compound  symmetry  system  functional  remark  result
Pt₄Co₃W₂  C2/m  -  TM  -  mean density of states in a window of roughly ±0.4 eV centred on EF 0.726 states/eV per atom; DOS spin polarization near EF -40.12 %; maximum spin magnetic moment on a single atom 1.527 Bohr magnetons
Hg₂Sb₂O₇ (mercury pyroantimonate)  Fd3̄m  neutral V_{O} (2-fold site), 44-atom supercell, referenced to the pure elements  GGA-PBEsol  -  formation energy E_f 2.9 eV
Ni₂ScGe₃  Fmmm  -  BEEF-vdW  -  mean density of states in a window of roughly ±0.4 eV centred on EF 0.513 states/eV per atom
TaCaBa₂O₆  C2/m  -  GGA-PBEsol  -  formation energy from the elements -2.9 eV atom⁻¹
Pd₂NbZr₃  P4/mmm  -  r²SCAN  -  formation energy from the elements -0.4 eV atom⁻¹
Pt₃CrY₂Si₄  P4̄m2  neutral Hᵢ, 30-atom supercell, referenced to the pure elements  GGA-PBEsol  -  formation energy E_f -0.2 eV
CrMo2Au12  I4/m  -  r²SCAN  -  theoretical E_gap 0.0 eV
PbCd3S4  Cm  (010) surface, 4.2 Å film  PET-OMAD-S (machine-learned potential)  -  surface energy per unit area 0.3 J m⁻²
Al₅NiCo₂  R3̄m  Cu_{Co}, 12.5% Cu substitution  vdW-DF-cx  -  mean density of states in a window of roughly ±0.4 eV centred on EF 0.834 states/eV per atom; DOS spin polarization near EF -47.13 %; net spin magnetisation per cell 11.38 Bohr magnetons; maximum spin magnetic moment on a single atom 1.307 Bohr magnetons
K₂P₃  Fmmm  neutral V_{P} (4-fold site), supercell of 30 atoms, under phosphorus-rich conditions  r2SCAN+D3(BJ)-ATM  doubtful: it includes the strain energy of another functional's geometry  formation energy E_f 1.4 eV
Hf3ZrBi2P2  P3m1  -  HSE  -  mean density of states in a window of roughly ±0.4 eV centred on EF 0.241 states/eV per atom
Mn2Ir  -  (010) film, about 7 Å thick, with Ru for the outermost Ir  r²SCAN  -  theoretical E_gap 0.0 eV